Calculated properties

A sheet of GeSe (two layers, parallel, Ge over Ge) was studied in HSE06@PBE (remark: doubtful), where its EA equals 4.2 eV. Within DFT-r2SCAN, Au3CuSb4 (P2/m, monoclinic) is found to have a D(E) averaged from about 0.4 eV below to about 0.4 eV above EF of 0.411 states/eV per atom. AuNiPdGe (P3m1, trigonal) was studied in SCAN (remark: doubtful), where its D(E) averaged from about 0.4 eV below to about 0.4 eV above EF equals 0.617 states/eV per atom. ZrSnS2Se2 (C2, monoclinic) ((1,1) superlattice) was studied in DFT (LDA) (remark: doubtful), where its reciprocal of the direction-averaged inverse hole effective mass equals 1.155 m_0. Within DFT-PBEsol, FeMoCo3Pt3 (P-4m2, tetragonal) ((1,1) superlattice) (remark: doubtful: it includes the strain energy of another functional's geometry) is found to have a ΔEf of -0.1 eV/atom. Within DFT-PBE, BaSrCuO2Te (P4/mmm, tetragonal) ((2,2) superlattice) is found to have a volume per atom of 22 Å^3/atom. Within PBE+D3(BJ), Na2Bi2S3Se (Imm2) is found to have a calculated electronic band gap of 0.8 eV. ThGeTe (I4/mmm, tetragonal) was studied in SevenNet-0 (machine-learned potential), where its ΔEf equals -1.0 eV/atom. Within SevenNet-0 (machine-learned potential), zircon-type BNbO4 is found to have a ΔEf of -2.5 eV/atom. Within MACE-MPA-0 (machine-learned potential), defect chalcopyrite HgGa2S4 is found to have a ΔEf of -0.6 eV/atom. Within TPSS, Pb2CGe (P63mc, hexagonal) (remark: doubtful: it includes the strain energy of another functional's geometry) is found to have a ΔEf of 1.0 eV/atom. A sheet of ZrS2 (two layers, turned 180°, S over Zr) was studied in DFT-HSE06, where its E_vac − E_VBM equals 7.0 eV.